Computed values

rock-salt MgO with 4 Be for Mg in 16 formula units, one quasi-random cell, (001) film at +2% biaxial strain, space group P1, pseudocubic axes a ≤ b
functional: DFT-PBEsol
remark: not checked against measurements; includes local shifts around the defects
avg. Mg polar shift ∥ a: 0.059 Å
b component of the average Mg polar displacement: 0.062 Å
average polar displacement of Mg along c: 0.064 Å
ionic polarization P$_{ion}$ (nominal charges): 52.4 μC cm⁻²